DFT results

Nb2AlO6 in P42/mnm
functional: hybrid DFT (HSE06)
computed band gap: 1.61 eV

Bi3Rh2CoHf3 in I-4m2
functional: DFT (r2SCAN)
computed least direct gap: 0.81 eV

PdZr2Hf in Cmcm
functional: r2SCAN, from the Fermi surface
mean plasma frequency: 2.49 eV

SiC9 in Pnnm
functional: r2SCAN+rVV10, from the optical spectrum
plasma energy of the free electrons: 2.83 eV

SrB5C in P4mm
functional: DFT (r2SCAN)
density: 3.71 g/cm³
energy above competing phases: 154 meV/atom
cohesive energy: 6.08 eV/atom
states at Fermi level: 0.11 per eV per atom

weberite-type TaY3O7 in C2221
functional: DFT (r2SCAN)
shear modulus: 87 GPa
Young's modulus: 218 GPa

V4KO10F in Cm
functional: hybrid DFT (HSE06)
computed least direct gap: 2.88 eV

orthorhombic lanthanum indate in Pnma
functional: HISS
computed band gap by HISS: 5.19 eV
computed excess of the least direct gap over the band gap by HISS: 0.00 eV